| compound | space group | system | functional | remark | shortest interatomic contact [angstrom] |
|---|---|---|---|---|---|
| monoclinic strontium chromate(VI) | - | - | PBEsol | - | 1.639 |
| CsGaSe3 | P21/c | - | PBEsol | - | 2.382 |
| CdZnSb$_3$I | Cc | - | LDA | - | 2.618 |
| Ga2Al2GeO8 | C2/m | - | r²SCAN | - | 1.814 |
| Ga$_2$Al$_3$P$_2$As$_3$ | Cm | - | PBEsol | - | 2.365 |
| InGaN$_2$ | Cm | - | PBEsol | - | 1.923 |
| BiInS3 | P21/m | - | PBEsol | - | 2.599 |
| GeSiO$_4$ | P2$_1$/c | - | PBE | - | 1.775 |
| GeSi$_2$N$_4$ | P2$_1$/m | - | PBE | - | 1.745 |
| clinocervantite (antimony dioxide) | - | - | PBEsol | - | 1.987 |
| CoPt2Ni3 | C2/m | - | PBE | - | 2.550 |
| In$_3$GaN$_4$ | Cm | - | PBEsol | - | 1.969 |
| SiO$_2$ (silicon(IV) oxide) | P2$_1$ | - | PBEsol | - | 1.610 |
| Cd$_2$HgS$_2$Se | Cm | - | r²SCAN | - | 2.543 |
| cubic dilithium sulfide | - | (110) surface, 8.1 Å thick | r²SCAN | doubtful | 2.375 |
| Ag$_2$Cu$_3$Al$_5$ | C2/m | - | PBEsol | - | 2.418 |
| Sc$_2$AlN$_3$ | C2/m | - | r²SCAN | - | 2.040 |
| Pt$_2$Pd$_3$ | C2/m | - | PBE | - | 2.777 |
| In$_4$P$_2$AsSb | Cm | - | PBEsol | - | 2.547 |
| Si$_5$C$_3$Ge$_2$ | C2 | - | PBEsol | - | 1.924 |
| Ba3Cd2As4 | C2/m | - | PBE | - | 2.523 |
| Cu2SnS3 | Cc | - | PBEsol | - | 2.262 |
| Co$_3$Pd$_4$ | C2/m | - | LDA | - | 2.476 |
| LaLuS$_3$ | P2$_1$/m | - | PBE | - | 2.648 |